Within HSE06+D3(BJ), monoclinic AlPSe3 [C2/m] (remark: doubtful) is found to have an orientationally averaged effective hole mass (harmonic average) of 0.530 m_e.
trigonal In4B2As3Sb3 [P3m1] was studied in r²SCAN (remark: without LO-TO splitting), where its top zone-centre optical mode equals 618 cm-1.
orthorhombic In2PSb [Pmn21] was studied in PET-OMAD-S (machine-learned potential), where its E_f equals -0.1 eV per atom.
La2OTe2 [Ibam] was studied in DD-r2SCANH, where its theoretical VBM–CBM gap equals 1.2 eV.
trigonal HfTi3Si2C6 [P3m1] (ε_biax = -1.5% in the (0001) plane) was studied in DD-PBE0, where its theoretical minimum direct band gap equals 1.099 eV.
Within HSE, hexagonal VFeBi [P63/mmc] (remark: doubtful: the cell isn't fully relaxed) is found to have a theoretical VBM–CBM gap of 0.0 eV.
tetragonal SiGe7 [P-4m2] (at 2 GPa) was studied in GFN1-xTB (tight binding), where its lowest optical-branch frequency at the BZ center (negative for an imaginary mode) equals 44.25 cm-1.
Within r²SCAN, VTiCN [P2/m] is found to have a near-Fermi-level density of states (DOS, window half-width ≈ 0.2 eV) of 0.416 states/eV per atom.